r2SCAN meta-GGA gives Mg8PdBi2 (C2/m) a Bader volume averaged over Mg sites of 12.6 Å3, a Bader volume averaged over Pd sites of 57.7 Å3 and a Bader volume averaged over Bi sites of 55.1 Å3.
r2SCAN meta-GGA gives Pd4PtAu7 (P-3m1) a Bader volume averaged over Pd sites of 15.4 Å3, a Bader volume averaged over Pt sites of 16.8 Å3 and a Bader volume averaged over Au sites of 16.9 Å3.
r2SCAN with spin–orbit coupling gives Sr3PtP2 (Pnma) a spin splitting ΔEVB of 0.00 meV, a valence-band spin-splitting constant of 0.00 eV Å, a conduction-electron spin splitting of 0.00 meV and a conduction-band spin-splitting coefficient α of 0.00 eV Å.
r2SCAN shifted to the HSE06 gap gives Cr3KS3 (P63/m) a refractive index in the long-wavelength limit of 2.65, a high-frequency dielectric constant of 7.03, a n(589 nm) of 3.42, a birefringence in the long-wavelength limit of 0.440, a birefringence value (Δn) at λ = 589 nm of 1.976 and a threshold energy for direct absorption of 1 per micrometer of 1.88 eV.
r2SCAN meta-GGA predicts that PdSi3Y2 (Fmmm) has an intraband plasma frequency of 3.29 eV, a root mean square (RMS) electron velocity on the Fermi surface of 4.32 ×10⁵ m/s, a ρ0 × λ of 20.6 ×10⁻¹⁶ Ω m², a lowest plasma frequency ωp of 3.14 eV, an ωp,max of 3.53 eV and a ρ0λ along the best axis of 17.8 ×10⁻¹⁶ Ω m².
r2SCAN shifted to the HSE06 gap predicts that Ba3YRu2O9 (P63/mmc) has a refractive index in the long-wavelength limit of 2.43, a high-frequency dielectric constant of 5.90, a n(589 nm) of 2.31, a birefringence in the long-wavelength limit of 0.340, a birefringence value (Δn) at λ = 589 nm of 0.785 and a threshold energy for direct absorption of 1 per micrometer of 1.72 eV.
r2SCAN meta-GGA gives C2La2Mo (Pnma) an intraband plasma frequency of 2.46 eV, a root mean square (RMS) electron velocity on the Fermi surface of 3.04 ×10⁵ m/s, a ρ0 × λ of 27.2 ×10⁻¹⁶ Ω m², a lowest plasma frequency ωp of 2.05 eV, an ωp,max of 2.68 eV and a ρ0λ along the best axis of 22.5 ×10⁻¹⁶ Ω m².
r2SCAN+rVV10 gives ordered Cs0.5K0.5GaCl4 (R-3) a density of states effective mass for electrons of 0.60 mₑ, a conduction-band effective DOS at room temperature of 1.2e+19 cm⁻³, an energy separation between the two lowest conduction bands of 0.59 eV, a hole eff. mass of 12 mₑ, a mdh* of 13 mₑ and a NV (300 K) of 1.1e+21 cm⁻³.
r2SCAN+rVV10 gives (NH4)4(UO2)2(C2O4)3(SCN)2·2H2O (P-1) a mean Bader charge on uranium atoms of 3.08 e, a mean Bader charge on carbon atoms of 1.43 e, a mean Bader charge on oxygen atoms of -1.18 e, a mean Bader charge on nitrogen atoms of -1.27 e, a mean Bader charge on hydrogen atoms of 0.53 e and a mean Bader charge on sulfur atoms of 0.30 e.
r2SCAN meta-GGA gives AgGa11In17 (Cm) a number of 4d electrons per silver atom in filled states of 9.7, an occupied Ag 4d band centre relative to EF of -5.50 eV, a number of 5s electrons per indium atom in filled states of 1.2, an occupied In 5s band centre relative to EF of -4.67 eV, a number of 5p electrons per indium atom in filled states of 1.7 and an occupied In 5p band centre relative to EF of -3.68 eV.
r2SCAN meta-GGA gives BrCa6H2N3 (P-3m1) a Bader volume averaged over Ca sites of 13.7 Å3, a Bader volume averaged over N sites of 20.8 Å3, a Bader volume averaged over H sites of 16.2 Å3 and a Bader volume averaged over Br sites of 31.7 Å3.
r2SCAN+rVV10 gives C28H28O2P2 (P-1) an electron effective mass at 2° from [110] of 1.9 mₑ, an electron effective mass at 34° from [1−11] of 11 mₑ and an electron effective mass at 12° from [011] of 15 mₑ.